Within rev-vdW-DF2//r2SCAN+rVV10, the reaction Hf* + F* + CH4(g) → Hf(CH3)* + HF(g) at a top Hf atom (originally bonded to already come out onto the surface, 6.3 Å from its site, and has 6 F) on fluorinated monoclinic HfO2(-111), with 18.3 F per nm² (in a rebuilt form of the surface, 1.31 nm² cell) (remark: not checked against measurements; the surface has many rebuilt forms, and lower ones may exist; the surface is metastable, as it has a lower form) is found to have a reaction energy of the ligand uptake step of 2.33 eV.
Within HSE06 at r2SCAN's lattice, nitrogen at the oxygen position (N_{O}) in monoclinic zirconium(IV) oxide (charge +4, at a 3-fold site of O, C1 symmetry, local vibrational mode: the 2nd highest of 2, an asymmetric O-N-O stretch) (remark: its lab check passed, but had no case like this) is found to have a harmonic vibrational frequency of 1031 1/cm.
the reactant complex of the gas-phase ligand exchange Rh(C2H4)2(acac) + Al(CH3)3 → Rh(C2H4)2(CH3) + Al(acac)(CH3)2 (singlet; acac: acetylacetonate) was studied in ωB97M-V//ωB97X-D3(BJ) (remark: not checked against measurements), where its ΔH_298 with respect to the isolated reactants equals -70.0 kJ mol⁻¹.
The reaction Si-O + H2O → Si-OH + H-O of one molecule with one Si-O bond in organosilica glass (SiCOH) with Si:CH3 = 3:2 (model composition Si27C18O45H54) (at one 1.64 Å bond picked for a low product, with the attacked Si bonded to 3 O and 1 C, and the leaving O to 2 Si at an angle of 140° to the bond, in the product) was studied in r2SCAN+rVV10 (remark: the glass is a bond-switching model), where its Si–O distance (attacked atom to leaving atom) equals 3.68 Å, its Si(attacked)–O(molecule) distance equals 1.65 Å, its d(O_molecule–H_transferred) equals 1.76 Å and its distance d(O–H) between the leaving and transferred atoms equals 0.98 Å.
Within transition-state theory with Eckart tunneling on ωB97M-V//ωB97X-D3(BJ), the formation of Ir(CH2CHCH2)(SiH2Cl)Cl(CO)3 from Ir(CH2CHCH2)(CO)3 and SiH2Cl2 by gas-phase oxidative addition (remark: this method missed its lab check on rates; may be far slower at low pressure) is found to have a log10 of the high-pressure-limit rate constant (cm³ molecule⁻¹ s⁻¹) at 100 °C of -31.1, a log10 of the high-pressure-limit rate constant (cm³ molecule⁻¹ s⁻¹) at 200 °C of -27.7, a log10 of the high-pressure-limit rate constant (cm³ molecule⁻¹ s⁻¹) at 300 °C of -25.5 and a log10 of the high-pressure-limit rate constant (cm³ molecule⁻¹ s⁻¹) at 400 °C of -23.9.
the gas-phase dissociation Si(nPr)Cl2 → SiCl2 + nPr was studied in r2SCAN-D4//ωB97X-D3(BJ) (remark: not checked against measurements), where its ΔE_diss(0 K) equals 1.99 eV.
the CH3CH2C* → CH3CHC* + H* step on the Ni-terminated δ-Ni2Si(100) slab (axes b < a < c) was studied in harmonic transition-state theory on r2SCAN+rVV10//rev-vdW-DF2 (remark: the same calculation in rev-vdW-DF2 missed its lab check on barriers), where its log10 of the forward rate coefficient in s⁻¹ at 200 °C equals 9.9, its log10 of the forward rate coefficient in s⁻¹ at 300 °C equals 10.5, its log10 of the forward rate coefficient in s⁻¹ at 400 °C equals 11.0 and its log10 of the backward rate constant in site⁻¹ s⁻¹ at 300 °C and unit coverages equals 9.2.
the hcp-Ru (21-31) twin boundary (solute: B) (interstitial site, solute coverage 3.21 atoms/nm²) was studied in r²SCAN, where its shortest boron-ruthenium distance equals 2.11 Å, its net Bader charge of the B solute atom equals -0.18 e and its segregation-induced normal expansion of the grain boundary, relative to the undecorated boundary equals 0.15 Å.
Within r2SCAN with HSE06 band edges, substitutional indium (In_{C}) in diamond (carbon) (remark: this method missed its lab check) is found to have a q_min (lowest stable charge state) of -1 e.
Within r²SCAN, the Σ13 (320)[001] symmetric tilt grain boundary in rock-salt TiN (remark: not checked against measurements) is found to have a grain-boundary energy γGB of 2.097 J/m² and a Vxs/A of 0.46 Å.
Within RPBE on r2SCAN+rVV10 geometries, an orthorhombic (Pca2_1) Hf0.5Zr0.5O2(001) ferroelectric capacitor with Mo(110) electrodes at zero bias (8 cation planes thick, ordered alloy, bcc Mo strained to fit the film, abrupt single-domain model, polarization counted from cubic fluorite, with Ta in place of all the outermost cations and 1/2 O added for each outermost cation at its top interface, polarized away from the top interface) (remark: not checked against measurements) is found to have a ΔΦBn (top interface, vs. stoichiometric interface) of 0.35 eV.
gaseous Se(NMe2) (name: (dimethylamido)selenium) was studied in ωB97M-V//ωB97X-D3(BJ), where its Se 4p character of the excess-electron orbital in the relaxed anion equals 80 %, its N 2p character of the excess-electron orbital in the relaxed anion equals 13 % and its excess-electron orbital RMS radius (optimised anion) equals 1.8 Å.